Computed values

When Ti2AlN in P63/mmc is calculated with v2-sregTM, the density of states N(E) averaged over approximately EF ± 0.4 eV is 0.439 states/eV per atom. When a neutral Ni vacancy (site 2 of 5) in WNi14Ga in P4/mmm (32-atom cell) is calculated with DFT-PBEsol, the density of states N(E) averaged over approximately EF ± 0.4 eV is 1.269 states/eV per atom, the electron spin polarization in an energy window around EF is -36.86 %, the total spin magnetic moment of the cell is 9.074 μB and the max. atomic spin moment ms is 0.714 μB. We ran BLYP on Ti8Al2C3N3 in P-3m1 and found that its density of states N(E) averaged over approximately EF ± 0.4 eV is 0.336 states/eV per atom. We ran hybrid DFT (HSE06) on Zn substituting for Ag in Cr2AgS4 in I41/amd (1 in 4) and found that its density of states N(E) averaged over approximately EF ± 0.4 eV is 0.252 states/eV per atom, its electron spin polarization in an energy window around EF is 51.98 %, its total spin magnetic moment of the cell is 21.37 μB and its max. atomic spin moment ms is 2.909 μB.